{"compound": "reaction Al(acac)I2* → Al(acac)I* + I* on Al-terminated Ni2Al3(10-11)", "system": "acac: acetylacetonate", "method": "rev-vdW-DF2", "remark": "this method missed its lab check; no saddle, as the path falls straight to the products", "energy of the proposed path's top above the adsorbed reactant [eV]": 0.03, "energy of the proposed path's top relative to the gas-phase reactant [eV]": -2.87}
{"compound": "dissociation of adsorbed H2O2 into 2 adsorbed OH on Mo(110) at an O precoverage of 10.7 nm⁻²", "system": "lateral cell area: 1.12 nm²", "method": "RPBE//rev-vdW-DF2", "remark": "an adsorbed state may be short-lived; the layer has a lower arrangement that the search missed; no saddle, as the path falls straight to the products", "energy of the proposed path's top above the adsorbed reactant [eV]": 0.11}
{"compound": "the reaction Si2H6* → SiH3SiH2* + H* on Rh(111) precovered with 1.3 hfac per nm²", "system": "1.57 nm² cell, hfac: hexafluoroacetylacetonate", "method": "r²SCAN+rVV10//rev-vdW-DF2", "remark": "the same calculation in rev-vdW-DF2 missed its lab check on clean surfaces' barriers; it may split as it lands; no saddle was found on the path; the slab's lower magnetic state isn't used; further bonds break past the saddle", "energy of the proposed path's top above the adsorbed reactant [eV]": 0.01}
{"compound": "the reaction Ni(PF3)* → Ni* + PF3* on Ni/Si-terminated NiSi(010) (axes b < a < c)", "method": "optB88-vdW//rev-vdW-DF2", "remark": "the same calculation in rev-vdW-DF2 missed its lab check; the surface itself rearranges; no saddle, as the path falls straight to the products", "energy of the proposed path's top above the adsorbed reactant [eV]": 0.47}
{"compound": "I atom transfer from adsorbed SiI3N(CH3)2 to the Si-terminated Mo5Si3(110) surface, leaving SiI2N(CH3)2*", "method": "r²SCAN+rVV10//rev-vdW-DF2", "remark": "the same calculation in rev-vdW-DF2 missed its lab check; no saddle was found on the path", "energy of the proposed path's top above the adsorbed reactant [eV]": 0.09, "energy of the proposed path's top relative to the gas-phase reactant [eV]": -0.95}
{"compound": "reaction Ir(C2H4)2(Cp)* → Ir(C2H4)(Cp)* + C2H4* on Ir(111) precovered with 1.2 (Cp) per nm²", "system": "lateral cell area: 1.61 nm²", "method": "rev-vdW-DF2", "remark": "this method missed its lab check on clean surfaces' barriers; no saddle was found on the path", "energy of the proposed path's top above the adsorbed reactant [eV]": 1.52, "energy of the proposed path's top relative to the gas-phase reactant [eV]": 0.68}
{"compound": "dissociation of adsorbed Si2Cl6 into SiCl2SiCl3* and Cl* on Si-terminated NbSi2(10-12) bearing 6.5 CH3 per nm²", "system": "lateral cell area: 1.53 nm²", "method": "r²SCAN+rVV10//rev-vdW-DF2", "remark": "the same calculation in rev-vdW-DF2 missed its lab check on clean surfaces' barriers; the surface itself rearranges; the layer rearranges into a higher form than its reference, and a lower one may exist; may include a further rebuilding of the surface; no saddle, and the path may rise further", "energy of the proposed path's top above the adsorbed reactant [eV]": 1.94}
{"compound": "reaction Al(C2H5)(Cp)* → Al(Cp)* + C2H5* on Al-terminated D023-ZrAl3(110)", "method": "rev-vdW-DF2", "remark": "this method missed its lab check; no saddle, as the path falls straight to the products; the top lies below the separated reactants or products", "energy of the proposed path's top above the adsorbed reactant [eV]": -0.03}